Computed values

## Al3Ni2 [P-3m1], Bi diffusing by the vacancy mechanism, starting from an Bi_Ni–V_Ni pair, whose minimum-energy arrangement puts Bi on the Al sublattice
r2SCAN results
remark: not checked against measurements; an upper bound; activation energies built on it missed their lab check
migration barrier within the (001) plane: 3.29 eV
upper bound on the migration barrier for three-dimensional diffusion: 3.92 eV
maximum saddle-point energy of the dopant-moving jumps, with the lowest dopant–vacancy pair as zero: 2.93 eV

## bare 4H-SiC (11-20) slab, etch step CH2F2(g) → CH2 (on 1 Si) + 2 F (each on 1 Si) (CH2F2 breaking its C-F bond), periodic surface cell, 1.07 nm² in area
rev-vdW-DF2//r2SCAN+rVV10 results
remark: not checked against measurements; a lower path may exist; a spin crossing wasn't calculated; its electronic state is in doubt
activation energy from the adsorbed state: 0.38 eV
apparent activation barrier relative to the separated reactants: -0.11 eV
energy barrier for the back reaction: 2.83 eV
effective activation energy E_a,eff (largest uphill climb from any state to a later one): 0.38 eV